Simulation summary

crystal & space group & case & method & remark & result \\
\hline
a-InGaZnO (In:Ga:Zn = 2:1:1) & - & O atom (bonded to 1 Ga and 2 Zn; to 1 Ga and 3 Zn without the defect; 2.74 Å from the defect) at an O vacancy (charge 0; the missing O was bonded to 1 Ga and 2 Zn; nearest metals Ga at 1.6 Å, Zn at 1.6 Å, Zn at 2.8 Å, Zn at 3.0 Å and Zn at 3.3 Å) & LAK on r²SCAN geometries & such values missed their lab check; a learned potential made the glass & ¹⁷O NMR quadrupolar coupling parameter C_Q 4.22 MHz \\
MgGa2 & P63/mmc & r2SCAN structure & HSE06 + Boltzmann transport with a constant mean free path & the same calculation in r2SCAN missed its lab check & ordinary Hall coefficient R_0 at 295 K in a weak field parallel to a (negative for electron-like carriers) -4.68 ×10⁻¹⁰ m³/C; weak-field ordinary Hall constant at 295 K for a c-axis field (positive if hole-like) -3.20 ×10⁻¹⁰ m³/C; ordinary R_H at 295 K (low-field limit, directional average, negative if electron-like) -4.18 ×10⁻¹⁰ m³/C \\
bare TiN(100) & - & S atom (bonded to 2 C, and to Ti of the surface) of intact adsorbed thiophene, coverage 0.86 per nm² & RPBE ΔSCF on r²SCAN+rVV10 geometries & its lab check passed, but had no case like this & S 2p3/2 XPS peak position on a Fermi-referenced binding-energy scale calibrated with one measured line 163.09 eV \\
Co(CO)3(NO)(ads) on clean Ir(111) & - & molecular adsorption, coverage 0.98 nm⁻² & rev-vdW-DF2 & at best metastable, as a reacted form is lower in r2SCAN+rVV10 & shortest bond from adsorbate C to surface Ir 1.93 Å \\
near-interface regular oxygen atom, a-Al2O3 on a-InGaZnO4 & - & 2.4 Å into the amorphous InGaZnO4 from interface 1, total charge +1, reaction: O-H → H on another O, sought towards the channel's middle & r²SCAN + harmonic transition-state theory & one path at one site in one model; may include a change elsewhere in the stack; an end point may not be fully relaxed; the products have a lower arrangement; only H's modes are counted, with one too many at the saddle; no tunnelling; not checked against measurements & kinetic isotope effect on the reverse rate constant, k_H/k_D, at 125 °C 0.9; kinetic isotope effect on the reverse rate constant, k_H/k_D, at 400 °C 0.9 \\
single Ir atom on freestanding 1H-MoS2 monolayer with two adjacent S column vacancies (four S atoms missing) & - & - & r²SCAN+rVV10 & this method missed its lab check & binding energy at the global-minimum site with respect to the free atom, positive if bound 5.92 eV; energy of the transition state for crossing the sheet, with the free atom as zero -5.09 eV; relative energy of the deepest site (zero: Ir atom in its bulk) 1.67 eV; energy relative to bulk Ir at the transition state for passing through 2.49 eV; energy at the most stable site relative to an adatom on the pristine sheet -2.72 eV; energy difference between the penetration transition state and an adatom on the pristine sheet, positive if the transition state is higher -1.89 eV \\
the gas-phase dissociation MoO2(NH2)⁺ → MoO2 + NH2⁺ & - & - & ωB97M-V//ωB97X-D3(BJ) & not checked against measurements & E_diss at 0 K 6.68 eV \\
thermal ALD growth of Rh on the Rh(111) surface by alternating pulses of (η5-C5H5)Rh(C2H4)2 and H2O2 & - & doses: 10 Pa for 2 s then 100 Pa for 10 s, with 5 s purges & a mean-field microkinetic model on r²SCAN+rVV10//rev-vdW-DF2 (worse than guessing on published processes) & this model missed its lab check; depends on steps whose barriers are unknown; the model has no sink for the precursor's carbon, so any that stays limits growth; no sign that the precursor is stable; the slab's lower magnetic state isn't used & upper edge of the ALD window within the scanned range of 50 to 400 °C 400 °C \\
methylated amorphous SiO2 (a model of SiOCH), with 2.8 Si-CH3 and 1.4 OH per nm², carrying the product of Mo(CO)6 → Mo(CO)5* + CO & - & H2 adsorbed, 1.45 nm² cell & ωB97M-V//r²SCAN+rVV10 & not checked against measurements; one patch of a glass that a learned potential made; the slab may have a lower form & molecular adsorption energy (negative if bound) -0.09 eV \\
a-InGaZnO (In:Ga:Zn = 1:4:1) & - & Ga atom (neighbours O at 1.88, 1.92, 1.93 and 2.32 Å; H at 1.53 Å; nearest metal Ga at 3.08 Å; 1.53 Å from the defect) at an O vacancy holding one H (charge -1; as H on metal; the missing O was bonded to 1 In and 2 Ga; nearest metals Ga at 1.7 Å, In at 1.8 Å, Ga at 2.3 Å, Ga at 3.2 Å and Ga at 3.3 Å) & LAK ΔSCF on r²SCAN geometries & not checked against measurements; a learned potential made the glass; metals trap two of the electrons, and in HSE06 such forms are almost never as stable as charge +1; without the cell's charged background, about 0.2 eV higher per unit of positive charge & E_B(Ga 2p) − ⟨E_B(Ga 2p, defect-free film)⟩ -0.49 eV \\
initially clean amorphous InGaZnO4 after adsorption of 7.7 HF/nm² & - & removal of one surface atom as InF3(g), 1.16 nm² surface cell & r²SCAN+rVV10 & not checked against measurements; a rebuilt layer, which a real surface needn't reach; an upper bound; one patch of a glass that a learned potential made & lowest removal energy found among the sites, with any ligands supplied by the surface 5.25 eV \\
gaseous HfCp(NH2)3⁺ & - & doublet, cation of: triamido(cyclopentadienyl)hafnium & ωB97X-D3(BJ) & - & Hf Hirshfeld charge 0.75 e; Hirshfeld partial charge on the cyclopentadienyl (Cp) ligand 0.17 e; Hirshfeld charge of the most electron-rich amido ligand -0.10 e; max q_Hirshfeld(NH2 ligand) 0.09 e; unpaired spin population on hafnium from Hirshfeld analysis -0.04; integrated spin density on the cyclopentadienyl moiety (Hirshfeld partitioning) 0.01 \\
the gas-phase reaction Hf(CF3)(NMe2)3 → Hf(CF3)(NMe2)2 + NMe2 & - & - & a collision-limit estimate on CCSD(T)//PBE0-D3(BJ) & not checked against measurements; a species has a lower, rearranged form & log10 of an upper bound on the high-pressure rate constant in s⁻¹ at 200 °C -26.4; log10 of an upper bound on the high-pressure rate constant in s⁻¹ at 300 °C -18.2; log10 of an upper bound on the high-pressure rate constant in s⁻¹ at 400 °C -12.5 \\
polar dissociation of an isolated SbO(OH) molecule to Sb(OH)⁺ and O⁻ by electron impact & - & - & CCSD(T)//ωB97X-D3(BJ) & not checked against measurements & thermochemical threshold at 0 K 11.45 eV \\
dissociative attachment process e + CHCl2Br → Br⁻ + CHCl2 in the gas phase & - & - & PBE0-D3(BJ)//ωB97X-D3(BJ) & not checked against measurements & thermochemical threshold at 0 K -0.84 eV \\
neutral aqueous hydrolysis of SiH2(OH)–Ge(SiH3)3 (a cluster mimicking SiGe) at the Si–Ge bond & - & pure water, 3 explicit water molecules added, via the associative pathway & B3LYP-D4/C-PCM & this method missed its lab check; ωB97M-V's barriers for Ge and SiGe are far above those from measured etch rates & increase in Gibbs energy at 25 °C across the pair of points setting the barrier in ωB97M-V 69.2 kJ mol⁻¹ \\
NiSi(101)-Ni (MnP prototype), flat clean surface & - & slab cut with (Si) as the second layer, 0.21 Å beneath the top one, primitive surface mesh & DFT-r2SCAN & - & surface interlayer relaxation Δd_12/d_0 (negative for contraction) -86.5 % \\
adsorbate-free (111) surface of CoSi2 with Si/Co/Si as its top three atomic layers & - & surface Si atom (bonded to 3 Co and 3 Si, and to F of the adsorbate; 0.1 Å above the adsorbate-free surface's top heavy atom) beside reacted hexafluorobutadiene (split into C4F5 (on Co and Si) and F (on Si)), areal coverage of 0.91 per square nanometer & r²SCAN+rVV10 & other products may be lower & Si-Co bond length (min) 2.30 Å; maximum Si–Co bond length 2.32 Å; shortest Si–Si bond length 2.57 Å; longest Si–Si bond length 2.59 Å; Si–F(ads) bond length 1.60 Å \\
bcc Ta & - & Ta-vacancy-assisted migration of Ta-site Si, path: the lowest for long-range travel & DFT-r2SCAN & a rival form or path lies close; the same calculation in PBEsol missed its lab check & lowest eigenvalue of the saddle-point elastic dipole tensor relative to the orientation-averaged ground state (positive for lattice expansion) -3.3 eV; second-largest eigenvalue of the migration dipole tensor P_sad − ⟨P_gs⟩, ground state averaged over its orientations, positive sign for dilation 2.1 eV; largest principal value of the saddle-point elastic dipole tensor relative to the orientationally averaged ground-state dipole tensor (positive for lattice expansion) 2.9 eV \\
nickel at the Σ7 (21-30)[0001] symmetric tilt grain boundary in hcp ruthenium & - & solute concentration at the boundary of 1 atom/0.61 nm² & DFT-r2SCAN & this method missed its lab check & E_seg,min (from a bulk Ru substitutional site, negative if bound) -0.55 eV \\
fluorinated rutile SnO2(110), with 9.3 F per nm² & - & ligand transfer F* + AlCl(CH3)2 → CH3* + AlFCl(CH3), which hands CH3 to a top Sn atom (originally bonded to 5 O and 1 F), 1.29 nm² cell & r²SCAN+rVV10 & other bonds change too; sensitive to the slab's thickness & C-Sn separation at the saddle point (bond formed in the reaction) 2.76 Å; Al-F separation at the saddle point (bond formed in the reaction) 1.75 Å; r(Al-C) at the TS, bond broken 2.07 Å; r(F-Sn) at the TS, bond broken 2.38 Å; ν_imag of the transition state (lower bound) 221 cm^-1 \\
reaction Ni(CH2CHCH2)(Cp)* + H* → Ni(CH2CHCH2)* + CpH* on Ni(111) & - & - & rev-vdW-DF2 & this method missed its lab check; the path may rise further; a lower path, on which other bonds change too, may exist; only an estimate, as no saddle converged & activation energy E_a (reference: reactants adsorbed separately) 0.48 eV \\
BPSG with an atomic ratio B:P:Si = 3:2:14 (modeled as Si28B6P4O75) & - & reaction Si-O + H2O → Si-OH + H-O of one molecule with one Si-O bond, at one typical 1.62 Å bond of the attacked SiO4 unit, leaving O shared by 2 Si with a bond angle of 143°, product-state values & r²SCAN+rVV10 & the glass is a bond-switching model & interatomic distance from the attacked Si center to the leaving-group O 3.49 Å; d(Si–O) between the attacked atom and the O from the molecule 1.63 Å; distance of the transferred hydrogen atom from the molecule's oxygen atom 2.36 Å; distance between the leaving O and the transferred H 0.96 Å \\
the reaction H2O* + I* → HI* + OH* on Ru/Si-terminated CsCl-type RuSi(110) & - & - & harmonic transition-state theory on RPBE//rev-vdW-DF2 & - & log10 of the forward rate constant in site⁻¹ s⁻¹ at 200 °C and unit coverages 1.2; log10 of the forward rate constant in site⁻¹ s⁻¹ at 300 °C and unit coverages 2.9; log10 of the forward rate constant in site⁻¹ s⁻¹ at 400 °C and unit coverages 4.2; log10 of the site-normalized backward rate constant in s⁻¹ at unit coverages, 300 °C 10.8 \\
the reaction SiH2F2* → SiH2F* + F* on Co/Si-terminated CoSi(100) & - & - & rev-vdW-DF2 & this method missed its lab check; it probably has a faster way to split & barrier height from the adsorbed reactant to the transition state 0.47 eV; TS energy vs. gas-phase reactant -0.74 eV \\
Si(111), with one H on each top Si atom & - & etch step (*Si)Si(OH)3 + HCl(g) → *SiH + SiCl(OH)3(g) (HCl breaking the last Si-Si back bond), 1.15 nm² cell & r²SCAN+rVV10 & its k-points omit Γ, so the gap may be too wide & lowest unoccupied orbital energy ε_LUMO of the slab relative to E_vac (post-step, any volatile product removed) -3.62 eV \\
a-InGaZnO (In:Ga:Zn = 3:1:1) & - & O atom (bonded to 2 In and 2 Zn; 2.69 Å from the defect) at an O vacancy holding one H (charge +1; as H on metal; the missing O was bonded to 2 In and 1 Zn; nearest metals In at 1.8 Å, Zn at 1.9 Å, In at 2.1 Å, In at 3.3 Å and Zn at 3.4 Å) & LAK on r²SCAN geometries & such values missed their lab check; a learned potential made the glass; includes a lasting rearrangement of the glass & ¹⁷O NMR quadrupolar coupling parameter C_Q -2.14 MHz \\
first-layer C_Si antisite with one dangling bond and three C nearest neighbors close to the SiO2 interface on the polar surfaces of 4H-SiC (model 4) & - & 0.9 Å into the 4H-SiC from interface 1, the Si face, (0001), of 4H-SiC against SiO2, total charge 0, reaction: C-H → bare C + H on a nearby anion & DFT-r2SCAN & one path at one site in one model; the products have a lower arrangement; only H's modes are counted, with one too many at the saddle; the same calculation in HSE06 missed its lab check & ZPE correction to the forward barrier (H) -0.074 eV; ΔE_ZPE‡ (forward, D) -0.052 eV; zero-point shift of the backward barrier, protium -0.056 eV; ΔE_ZPE,rev (D) -0.039 eV; ZPE correction to the reaction energy (H) -0.018 eV; ΔZPE of reaction for D -0.013 eV \\
free-standing (101) slab of polar orthorhombic (Pca21) ZrO2 with 6 cation layers & - & polar axis [001], adsorbed species: OH⁻ (positive face) and H⁺ (negative face), 1 each per 37 Å² & r²SCAN+rVV10 & not checked against measurements & layer-resolved ECoN, cation layer 1 from the positive (P+) polar surface 5.2; layer-resolved ECoN, cation layer 2 from the positive (P+) polar surface 6.7; layer-resolved ECoN, cation layer 3 from the positive (P+) polar surface 6.8; layer-resolved ECoN, cation layer 4 from the positive (P+) polar surface 6.7; layer-resolved ECoN, cation layer 5 from the positive (P+) polar surface 6.4; layer-resolved ECoN, cation layer 6 from the positive (P+) polar surface 5.0 \\
gas-phase dissociative ionization e⁻ + MoOCl(NMe2) → MoO(NMe2) + Cl⁺ + 2 e⁻ & - & - & ωB97M-V//ωB97X-D3(BJ) & not checked against measurements; a ground state's spin is unsure & thermochemical threshold at 0 K 17.47 eV \\
gas-phase reaction HfCp2Cl2 → HfCp2Cl + Cl & - & - & a collision-limit estimate on r²SCAN-D4//PBE0-D3(BJ) with Lindemann falloff & not checked against measurements & log10 of an upper bound on the rate constant in s⁻¹ at 300 °C, in 100 Pa of N2 -23.6 \\
the third transition state in the aqueous cleavage of the Si-Si bond of SiH2(OH)-Si(OH)3 (a cluster model of silicon) by OH⁻ & - & 3 further explicit waters, etchant at 1 mol/L, associative path; at this point: H transfer & ωB97M-V/SMD//B3LYP-D4 & - & q_IAO(central Si) 1.35 e; IAO partial charge of the leaving silicon atom 1.10 e \\